ZnAl2P2I2 (space group C2) / PBEsol (remark: doubtful: it includes the strain energy of another functional's geometry) / enthalpy of formation: -0.35 eV per atom
PdIn2Sn2 (space group I4mm) / PBEsol / enthalpy of formation: -0.19 eV per atom
CuAsF4 (space group R-3m) / r2SCAN / enthalpy of formation: -1.58 eV per atom
boron phosphide (BP) (space group Fmm2) / LDA / enthalpy of formation: 0.02 eV per atom [experimental value: BP (cubic, F-43m): formation enthalpy -29 kcal/mol (295 K, from violet phosphorus)]
Ti4Mo2AlSn (space group R-3m) / vdW-DF-C09 / enthalpy of formation: -0.31 eV per atom
AuCu3-type YIn3 (space group Pm-3m) / PET-OMat-S (machine-learned potential) / enthalpy of formation: -0.44 eV per atom
dicobalt germanide (Co2Ge) (space group Pnma) / PET-OMat-S (machine-learned potential) / enthalpy of formation: -0.15 eV per atom
VTaNbC3 (space group C2/m), ordering with C2/m symmetry, 67% of pairs unlike / PET-OMat-S (machine-learned potential) / enthalpy of formation: -0.52 eV per atom